First-principles data

- MgSb<sub>2</sub>Te<sub>4</sub> in R-3m: r2SCAN+rVV10 lattice thermal conductivity along a at 300 K by the Boltzmann equation in r2SCAN 2.02 W/(m K), lattice thermal conductivity along b at 300 K by the Boltzmann equation in r2SCAN 2.02 W/(m K), lattice thermal conductivity along c at 300 K by the Boltzmann equation in r2SCAN 0.68 W/(m K), free path beyond which half of the heat is carried at 300 K by the Boltzmann equation in r2SCAN 14.0 nm, mean lattice thermal conductivity with one isotope of each element at 300 K by the Boltzmann equation in r2SCAN 1.58 W/(m K), share of the heat-carrying phonons' scattering that is by four-phonon collisions at 300 K by the Boltzmann equation in r2SCAN 9.4 %
- 4H-silicon carbide: DFT (r2SCAN) lattice thermal conductivity along a at 300 K by the Boltzmann equation in r2SCAN 429.51 W/(m K), lattice thermal conductivity along b at 300 K by the Boltzmann equation in r2SCAN 429.51 W/(m K), lattice thermal conductivity along c at 300 K by the Boltzmann equation in r2SCAN 341.58 W/(m K), free path beyond which half of the heat is carried at 300 K by the Boltzmann equation in r2SCAN 727.4 nm, mean lattice thermal conductivity with one isotope of each element at 300 K by the Boltzmann equation in r2SCAN 451.33 W/(m K), share of the heat-carrying phonons' scattering that is by four-phonon collisions at 300 K by the Boltzmann equation in r2SCAN 1.1 % [measured: thermal conductivity 4.8 W/(cm K) (4H, single crystal, 5e+15 carriers per cm³, in the basal plane, 298 K, n-type, steady-state temperature difference), thermal conductivity 324 W/(m K) (4H, single crystal, along c, 300 K, semi-insulating)]
- Li<sub>4</sub>Ba<sub>3</sub>As<sub>4</sub> in Immm: DFT (r2SCAN) lattice thermal conductivity along a at 300 K by the Boltzmann equation in r2SCAN 1.91 W/(m K), lattice thermal conductivity along b at 300 K by the Boltzmann equation in r2SCAN 1.52 W/(m K), lattice thermal conductivity along c at 300 K by the Boltzmann equation in r2SCAN 1.04 W/(m K), free path beyond which half of the heat is carried at 300 K by the Boltzmann equation in r2SCAN 17.0 nm, mean lattice thermal conductivity with one isotope of each element at 300 K by the Boltzmann equation in r2SCAN 1.50 W/(m K), share of the heat-carrying phonons' scattering that is by four-phonon collisions at 300 K by the Boltzmann equation in r2SCAN 11.1 %
- K<sub>4</sub>PbGe<sub>3</sub> in I-4: DFT (r2SCAN) lattice thermal conductivity along a at 300 K by the Boltzmann equation in r2SCAN 0.32 W/(m K), lattice thermal conductivity along b at 300 K by the Boltzmann equation in r2SCAN 0.32 W/(m K), lattice thermal conductivity along c at 300 K by the Boltzmann equation in r2SCAN 0.28 W/(m K), free path beyond which half of the heat is carried at 300 K by the Boltzmann equation in r2SCAN 15.2 nm, mean lattice thermal conductivity with one isotope of each element at 300 K by the Boltzmann equation in r2SCAN 0.31 W/(m K), share of the heat-carrying phonons' scattering that is by four-phonon collisions at 300 K by the Boltzmann equation in r2SCAN 9.4 %
- ordered CsCdIn<sub>0.5</sub>Al<sub>0.5</sub>Te<sub>3</sub> in C2: DFT (r2SCAN) lattice thermal conductivity along a at 300 K by the Boltzmann equation in r2SCAN 0.32 W/(m K), lattice thermal conductivity along b at 300 K by the Boltzmann equation in r2SCAN 0.33 W/(m K), lattice thermal conductivity along c at 300 K by the Boltzmann equation in r2SCAN 0.15 W/(m K), free path beyond which half of the heat is carried at 300 K by the Boltzmann equation in r2SCAN 2.0 nm, mean lattice thermal conductivity with one isotope of each element at 300 K by the Boltzmann equation in r2SCAN 0.26 W/(m K), share of the heat-carrying phonons' scattering that is by four-phonon collisions at 300 K by the Boltzmann equation in r2SCAN 25.7 %
- Cs2ZnSnTe4 in Cc: r2SCAN+rVV10 lattice thermal conductivity along a at 300 K by the Boltzmann equation in r2SCAN 0.28 W/(m K), lattice thermal conductivity along b at 300 K by the Boltzmann equation in r2SCAN 0.28 W/(m K), lattice thermal conductivity along c at 300 K by the Boltzmann equation in r2SCAN 0.19 W/(m K), free path beyond which half of the heat is carried at 300 K by the Boltzmann equation in r2SCAN 10.7 nm, mean lattice thermal conductivity with one isotope of each element at 300 K by the Boltzmann equation in r2SCAN 0.25 W/(m K), share of the heat-carrying phonons' scattering that is by four-phonon collisions at 300 K by the Boltzmann equation in r2SCAN 24.1 %
- manganese silicon nitride (MnSiN<sub>2</sub>) in Pca2<sub>1</sub>: DFT (r2SCAN) (remark: without scattering by spins) lattice thermal conductivity along a at 300 K by the Boltzmann equation in r2SCAN 42.65 W/(m K), lattice thermal conductivity along b at 300 K by the Boltzmann equation in r2SCAN 38.01 W/(m K), lattice thermal conductivity along c at 300 K by the Boltzmann equation in r2SCAN 37.63 W/(m K), mean lattice thermal conductivity with one isotope of each element at 300 K by the Boltzmann equation in r2SCAN 39.58 W/(m K), lattice thermal conductivity in its best direction at 300 K by the Boltzmann equation in r2SCAN 42.65 W/(m K)
- SrBeI<sub>4</sub> in I4<sub>1</sub>/a: r2SCAN+rVV10 lattice thermal conductivity along a at 300 K by the Boltzmann equation in r2SCAN 0.84 W/(m K), lattice thermal conductivity along b at 300 K by the Boltzmann equation in r2SCAN 0.84 W/(m K), lattice thermal conductivity along c at 300 K by the Boltzmann equation in r2SCAN 0.42 W/(m K), free path beyond which half of the heat is carried at 300 K by the Boltzmann equation in r2SCAN 6.1 nm, mean lattice thermal conductivity with one isotope of each element at 300 K by the Boltzmann equation in r2SCAN 0.70 W/(m K), share of the heat-carrying phonons' scattering that is by four-phonon collisions at 300 K by the Boltzmann equation in r2SCAN 10.5 %
- ordered W<sub>0.25</sub>Mo<sub>0.75</sub>S<sub>2</sub> in P6<sub>3</sub>/mmc: r2SCAN+rVV10 lattice thermal conductivity along a at 300 K by the Boltzmann equation in r2SCAN 63.59 W/(m K), lattice thermal conductivity along b at 300 K by the Boltzmann equation in r2SCAN 63.59 W/(m K), lattice thermal conductivity along c at 300 K by the Boltzmann equation in r2SCAN 2.28 W/(m K), free path beyond which half of the heat is carried at 300 K by the Boltzmann equation in r2SCAN 202.3 nm, mean lattice thermal conductivity with one isotope of each element at 300 K by the Boltzmann equation in r2SCAN 46.97 W/(m K), share of the heat-carrying phonons' scattering that is by four-phonon collisions at 300 K by the Boltzmann equation in r2SCAN 1.4 %
- ordered BiOI<sub>0.75</sub>Cl<sub>0.25</sub> in Amm2: r2SCAN+rVV10 lattice thermal conductivity along a at 300 K by the Boltzmann equation in r2SCAN 2.88 W/(m K), lattice thermal conductivity along b at 300 K by the Boltzmann equation in r2SCAN 2.47 W/(m K), lattice thermal conductivity along c at 300 K by the Boltzmann equation in r2SCAN 0.37 W/(m K), free path beyond which half of the heat is carried at 300 K by the Boltzmann equation in r2SCAN 16.4 nm, mean lattice thermal conductivity with one isotope of each element at 300 K by the Boltzmann equation in r2SCAN 1.91 W/(m K), share of the heat-carrying phonons' scattering that is by four-phonon collisions at 300 K by the Boltzmann equation in r2SCAN 12.0 %
- SrNb<sub>2</sub>O<sub>4</sub> in Pbcm: DFT (r2SCAN) lattice thermal conductivity along a at 300 K by the Boltzmann equation in r2SCAN 28.88 W/(m K), lattice thermal conductivity along b at 300 K by the Boltzmann equation in r2SCAN 8.75 W/(m K), lattice thermal conductivity along c at 300 K by the Boltzmann equation in r2SCAN 25.36 W/(m K), free path beyond which half of the heat is carried at 300 K by the Boltzmann equation in r2SCAN 35.0 nm, mean lattice thermal conductivity with one isotope of each element at 300 K by the Boltzmann equation in r2SCAN 21.36 W/(m K), share of the heat-carrying phonons' scattering that is by four-phonon collisions at 300 K by the Boltzmann equation in r2SCAN 2.7 %
- Ba<sub>2</sub>SrO<sub>3</sub> in Immm: DFT (r2SCAN) lattice thermal conductivity along a at 300 K by the Boltzmann equation in r2SCAN 2.97 W/(m K), lattice thermal conductivity along b at 300 K by the Boltzmann equation in r2SCAN 2.69 W/(m K), lattice thermal conductivity along c at 300 K by the Boltzmann equation in r2SCAN 2.45 W/(m K), free path beyond which half of the heat is carried at 300 K by the Boltzmann equation in r2SCAN 17.0 nm, mean lattice thermal conductivity with one isotope of each element at 300 K by the Boltzmann equation in r2SCAN 2.71 W/(m K), share of the heat-carrying phonons' scattering that is by four-phonon collisions at 300 K by the Boltzmann equation in r2SCAN 15.7 %
- nickel phosphorus triselenide (NiPSe<sub>3</sub>) in C2/m: r2SCAN+rVV10 (remark: without scattering by spins) lattice thermal conductivity along a at 300 K by the Boltzmann equation in r2SCAN 11.21 W/(m K), lattice thermal conductivity along b at 300 K by the Boltzmann equation in r2SCAN 10.36 W/(m K), lattice thermal conductivity along c at 300 K by the Boltzmann equation in r2SCAN 2.34 W/(m K), mean lattice thermal conductivity with one isotope of each element at 300 K by the Boltzmann equation in r2SCAN 7.89 W/(m K), lattice thermal conductivity in r2SCAN with dispersion forces at 300 K in the best direction 11.2 W/(m K)
- orthorhombic iron disilicide: DFT (r2SCAN) lattice thermal conductivity along a at 300 K by the Boltzmann equation in r2SCAN 26.59 W/(m K), lattice thermal conductivity along b at 300 K by the Boltzmann equation in r2SCAN 26.92 W/(m K), lattice thermal conductivity along c at 300 K by the Boltzmann equation in r2SCAN 27.23 W/(m K), free path beyond which half of the heat is carried at 300 K by the Boltzmann equation in r2SCAN 53.9 nm, mean lattice thermal conductivity with one isotope of each element at 300 K by the Boltzmann equation in r2SCAN 27.83 W/(m K), share of the heat-carrying phonons' scattering that is by four-phonon collisions at 300 K by the Boltzmann equation in r2SCAN 3.0 % [measured: thermal conductivity 4 W/(m K) (β, 300 K, lattice part, n-type), thermal conductivity 4 W/(m K) (300 K)]
- Cd<sub>2</sub>ZnBe<sub>7</sub>Te<sub>10</sub> in P1: r2SCAN+rVV10 lattice thermal conductivity along a at 300 K by the Boltzmann equation in r2SCAN 8.62 W/(m K), lattice thermal conductivity along b at 300 K by the Boltzmann equation in r2SCAN 8.43 W/(m K), lattice thermal conductivity along c at 300 K by the Boltzmann equation in r2SCAN 8.67 W/(m K), free path beyond which half of the heat is carried at 300 K by the Boltzmann equation in r2SCAN 229.0 nm, mean lattice thermal conductivity with one isotope of each element at 300 K by the Boltzmann equation in r2SCAN 8.89 W/(m K), share of the heat-carrying phonons' scattering that is by four-phonon collisions at 300 K by the Boltzmann equation in r2SCAN 6.5 %
- RbTlCdSe<sub>3</sub> in C2: r2SCAN+rVV10 lattice thermal conductivity along a at 300 K by the Boltzmann equation in r2SCAN 0.40 W/(m K), lattice thermal conductivity along b at 300 K by the Boltzmann equation in r2SCAN 0.41 W/(m K), lattice thermal conductivity along c at 300 K by the Boltzmann equation in r2SCAN 0.24 W/(m K), free path beyond which half of the heat is carried at 300 K by the Boltzmann equation in r2SCAN 12.3 nm, mean lattice thermal conductivity with one isotope of each element at 300 K by the Boltzmann equation in r2SCAN 0.35 W/(m K), share of the heat-carrying phonons' scattering that is by four-phonon collisions at 300 K by the Boltzmann equation in r2SCAN 21.4 %
- TlCuHfS3 in Pnma: DFT (r2SCAN) lattice thermal conductivity along a at 300 K by the Boltzmann equation in r2SCAN 0.91 W/(m K), lattice thermal conductivity along b at 300 K by the Boltzmann equation in r2SCAN 1.78 W/(m K), lattice thermal conductivity along c at 300 K by the Boltzmann equation in r2SCAN 0.69 W/(m K), free path beyond which half of the heat is carried at 300 K by the Boltzmann equation in r2SCAN 18.8 nm, mean lattice thermal conductivity with one isotope of each element at 300 K by the Boltzmann equation in r2SCAN 1.13 W/(m K), share of the heat-carrying phonons' scattering that is by four-phonon collisions at 300 K by the Boltzmann equation in r2SCAN 16.0 %
- Sc<sub>3</sub>InS<sub>6</sub> in R3: DFT (r2SCAN) lattice thermal conductivity along a at 300 K by the Boltzmann equation in r2SCAN 2.75 W/(m K), lattice thermal conductivity along b at 300 K by the Boltzmann equation in r2SCAN 2.75 W/(m K), lattice thermal conductivity along c at 300 K by the Boltzmann equation in r2SCAN 3.15 W/(m K), free path beyond which half of the heat is carried at 300 K by the Boltzmann equation in r2SCAN 47.7 nm, mean lattice thermal conductivity with one isotope of each element at 300 K by the Boltzmann equation in r2SCAN 2.89 W/(m K), share of the heat-carrying phonons' scattering that is by four-phonon collisions at 300 K by the Boltzmann equation in r2SCAN 5.7 %
- ordered Mg<sub>0.75</sub>Cd<sub>0.25</sub>Sb<sub>2</sub> in C222: r2SCAN+rVV10 lattice thermal conductivity along a at 300 K by the Boltzmann equation in r2SCAN 2.89 W/(m K), lattice thermal conductivity along b at 300 K by the Boltzmann equation in r2SCAN 2.47 W/(m K), lattice thermal conductivity along c at 300 K by the Boltzmann equation in r2SCAN 1.56 W/(m K), free path beyond which half of the heat is carried at 300 K by the Boltzmann equation in r2SCAN 59.8 nm, mean lattice thermal conductivity with one isotope of each element at 300 K by the Boltzmann equation in r2SCAN 2.32 W/(m K), share of the heat-carrying phonons' scattering that is by four-phonon collisions at 300 K by the Boltzmann equation in r2SCAN 11.5 %
- scheelite-type yttrium arsenate in I4<sub>1</sub>/a: DFT (r2SCAN) lattice thermal conductivity along a at 300 K by the Boltzmann equation in r2SCAN 13.02 W/(m K), lattice thermal conductivity along b at 300 K by the Boltzmann equation in r2SCAN 13.02 W/(m K), lattice thermal conductivity along c at 300 K by the Boltzmann equation in r2SCAN 8.86 W/(m K), free path beyond which half of the heat is carried at 300 K by the Boltzmann equation in r2SCAN 29.3 nm, mean lattice thermal conductivity with one isotope of each element at 300 K by the Boltzmann equation in r2SCAN 11.64 W/(m K), share of the heat-carrying phonons' scattering that is by four-phonon collisions at 300 K by the Boltzmann equation in r2SCAN 3.0 %
- Li<sub>6</sub>C<sub>3</sub>Cl<sub>2</sub> in Pbca: DFT (r2SCAN) lattice thermal conductivity along a at 300 K by the Boltzmann equation in r2SCAN 1.91 W/(m K), lattice thermal conductivity along b at 300 K by the Boltzmann equation in r2SCAN 1.59 W/(m K), lattice thermal conductivity along c at 300 K by the Boltzmann equation in r2SCAN 1.89 W/(m K), free path beyond which half of the heat is carried at 300 K by the Boltzmann equation in r2SCAN 9.1 nm, mean lattice thermal conductivity with one isotope of each element at 300 K by the Boltzmann equation in r2SCAN 1.82 W/(m K), share of the heat-carrying phonons' scattering that is by four-phonon collisions at 300 K by the Boltzmann equation in r2SCAN 14.1 %
- Lu<sub>2</sub>O<sub>2</sub>(O<sub>2</sub>) in C2/m: DFT (r2SCAN) lattice thermal conductivity along a at 300 K by the Boltzmann equation in r2SCAN 22.47 W/(m K), lattice thermal conductivity along b at 300 K by the Boltzmann equation in r2SCAN 21.74 W/(m K), lattice thermal conductivity along c at 300 K by the Boltzmann equation in r2SCAN 18.13 W/(m K), free path beyond which half of the heat is carried at 300 K by the Boltzmann equation in r2SCAN 68.9 nm, mean lattice thermal conductivity with one isotope of each element at 300 K by the Boltzmann equation in r2SCAN 20.82 W/(m K), share of the heat-carrying phonons' scattering that is by four-phonon collisions at 300 K by the Boltzmann equation in r2SCAN 3.0 %
- Ca<sub>2</sub>BiVO<sub>6</sub> in Cmc2<sub>1</sub>: DFT (r2SCAN) lattice thermal conductivity along a at 300 K by the Boltzmann equation in r2SCAN 1.57 W/(m K), lattice thermal conductivity along b at 300 K by the Boltzmann equation in r2SCAN 0.98 W/(m K), lattice thermal conductivity along c at 300 K by the Boltzmann equation in r2SCAN 2.45 W/(m K), free path beyond which half of the heat is carried at 300 K by the Boltzmann equation in r2SCAN 13.8 nm, mean lattice thermal conductivity with one isotope of each element at 300 K by the Boltzmann equation in r2SCAN 1.67 W/(m K), share of the heat-carrying phonons' scattering that is by four-phonon collisions at 300 K by the Boltzmann equation in r2SCAN 17.3 %
- KLuMg<sub>6</sub>S<sub>8</sub> in R-3m: DFT (r2SCAN) lattice thermal conductivity along a at 300 K by the Boltzmann equation in r2SCAN 13.15 W/(m K), lattice thermal conductivity along b at 300 K by the Boltzmann equation in r2SCAN 13.15 W/(m K), lattice thermal conductivity along c at 300 K by the Boltzmann equation in r2SCAN 2.47 W/(m K), free path beyond which half of the heat is carried at 300 K by the Boltzmann equation in r2SCAN 30.0 nm, mean lattice thermal conductivity with one isotope of each element at 300 K by the Boltzmann equation in r2SCAN 9.93 W/(m K), share of the heat-carrying phonons' scattering that is by four-phonon collisions at 300 K by the Boltzmann equation in r2SCAN 11.0 %
- Lu<sub>2</sub>WO<sub>6</sub> in P2/c: DFT (r2SCAN) lattice thermal conductivity along a at 300 K by the Boltzmann equation in r2SCAN 4.88 W/(m K), lattice thermal conductivity along b at 300 K by the Boltzmann equation in r2SCAN 5.72 W/(m K), lattice thermal conductivity along c at 300 K by the Boltzmann equation in r2SCAN 4.91 W/(m K), free path beyond which half of the heat is carried at 300 K by the Boltzmann equation in r2SCAN 51.2 nm, mean lattice thermal conductivity with one isotope of each element at 300 K by the Boltzmann equation in r2SCAN 5.10 W/(m K), share of the heat-carrying phonons' scattering that is by four-phonon collisions at 300 K by the Boltzmann equation in r2SCAN 4.0 %
- stannite-type copper zinc germanium selenide: DFT (r2SCAN) (remark: without scattering by electrons) lattice thermal conductivity along a at 300 K by the Boltzmann equation in r2SCAN 7.33 W/(m K), lattice thermal conductivity along b at 300 K by the Boltzmann equation in r2SCAN 7.33 W/(m K), lattice thermal conductivity along c at 300 K by the Boltzmann equation in r2SCAN 6.36 W/(m K), mean lattice thermal conductivity with one isotope of each element at 300 K by the Boltzmann equation in r2SCAN 7.10 W/(m K), lattice thermal conductivity in its best direction at 300 K by the Boltzmann equation in r2SCAN 7.33 W/(m K) [measured: Cu2ZnGeSe4 (phase not stated): thermal conductivity 3.21 W/(m K) (300 K)]
- CaPt3O6 in Immm: DFT (r2SCAN) lattice thermal conductivity along a at 300 K by the Boltzmann equation in r2SCAN 11.39 W/(m K), lattice thermal conductivity along b at 300 K by the Boltzmann equation in r2SCAN 9.94 W/(m K), lattice thermal conductivity along c at 300 K by the Boltzmann equation in r2SCAN 12.74 W/(m K), free path beyond which half of the heat is carried at 300 K by the Boltzmann equation in r2SCAN 66.9 nm, mean lattice thermal conductivity with one isotope of each element at 300 K by the Boltzmann equation in r2SCAN 11.43 W/(m K), share of the heat-carrying phonons' scattering that is by four-phonon collisions at 300 K by the Boltzmann equation in r2SCAN 7.9 %
- LiTiPtIn in F-43m: DFT (r2SCAN) (remark: without scattering by electrons) lattice thermal conductivity along a at 300 K by the Boltzmann equation in r2SCAN 1.62 W/(m K), lattice thermal conductivity along b at 300 K by the Boltzmann equation in r2SCAN 1.62 W/(m K), lattice thermal conductivity along c at 300 K by the Boltzmann equation in r2SCAN 1.62 W/(m K), mean lattice thermal conductivity with one isotope of each element at 300 K by the Boltzmann equation in r2SCAN 1.69 W/(m K), lattice thermal conductivity in its best direction at 300 K by the Boltzmann equation in r2SCAN 1.62 W/(m K)
- HfSnO4 in P21/c: DFT (r2SCAN) lattice thermal conductivity along a at 300 K by the Boltzmann equation in r2SCAN 11.15 W/(m K), lattice thermal conductivity along b at 300 K by the Boltzmann equation in r2SCAN 12.39 W/(m K), lattice thermal conductivity along c at 300 K by the Boltzmann equation in r2SCAN 9.40 W/(m K), free path beyond which half of the heat is carried at 300 K by the Boltzmann equation in r2SCAN 76.4 nm, mean lattice thermal conductivity with one isotope of each element at 300 K by the Boltzmann equation in r2SCAN 11.09 W/(m K), share of the heat-carrying phonons' scattering that is by four-phonon collisions at 300 K by the Boltzmann equation in r2SCAN 2.7 %
- In<sub>3</sub>AsSe<sub>6</sub> in P-1: r2SCAN+rVV10 lattice thermal conductivity along a at 300 K by the Boltzmann equation in r2SCAN 1.33 W/(m K), lattice thermal conductivity along b at 300 K by the Boltzmann equation in r2SCAN 0.87 W/(m K), lattice thermal conductivity along c at 300 K by the Boltzmann equation in r2SCAN 0.63 W/(m K), free path beyond which half of the heat is carried at 300 K by the Boltzmann equation in r2SCAN 11.3 nm, mean lattice thermal conductivity with one isotope of each element at 300 K by the Boltzmann equation in r2SCAN 0.91 W/(m K), share of the heat-carrying phonons' scattering that is by four-phonon collisions at 300 K by the Boltzmann equation in r2SCAN 9.3 %
- ordered Ga<sub>0.5</sub>Al<sub>0.5</sub>Sb in I-42d: r2SCAN+rVV10 lattice thermal conductivity along a at 300 K by the Boltzmann equation in r2SCAN 42.52 W/(m K), lattice thermal conductivity along b at 300 K by the Boltzmann equation in r2SCAN 42.52 W/(m K), lattice thermal conductivity along c at 300 K by the Boltzmann equation in r2SCAN 40.04 W/(m K), free path beyond which half of the heat is carried at 300 K by the Boltzmann equation in r2SCAN 1259.1 nm, mean lattice thermal conductivity with one isotope of each element at 300 K by the Boltzmann equation in r2SCAN 42.58 W/(m K), share of the heat-carrying phonons' scattering that is by four-phonon collisions at 300 K by the Boltzmann equation in r2SCAN 18.8 %
- 4H-AlN in P63mc: r2SCAN+rVV10 lattice thermal conductivity along a at 300 K by the Boltzmann equation in r2SCAN 265.70 W/(m K), lattice thermal conductivity along b at 300 K by the Boltzmann equation in r2SCAN 265.70 W/(m K), lattice thermal conductivity along c at 300 K by the Boltzmann equation in r2SCAN 208.78 W/(m K), free path beyond which half of the heat is carried at 300 K by the Boltzmann equation in r2SCAN 186.8 nm, mean lattice thermal conductivity with one isotope of each element at 300 K by the Boltzmann equation in r2SCAN 247.04 W/(m K), share of the heat-carrying phonons' scattering that is by four-phonon collisions at 300 K by the Boltzmann equation in r2SCAN 1.8 % [measured: AlN (phase not stated): thermal conductivity 180 W/(m K) (ceramic, sintered with 8% Y2O3, yttrium aluminate second phase)]